According to PET-OMat-S (machine-learned potential), BaGaAlSe4 [No. 125] has a bulk modulus of 26 GPa. According to PBEsol, KBa2AgBr6 [R3] has a bulk modulus of 19 GPa. According to EAM (force field), TaAu2Cu [P4/mmm] (remark: doubtful: it relaxed to a cell whose proportions differ from the given one's by over 8%) has a bulk modulus of 123 GPa. According to PBE0, Mg3Hf2ZrIr3Al3 [No. 44] has a bulk modulus of 158 GPa.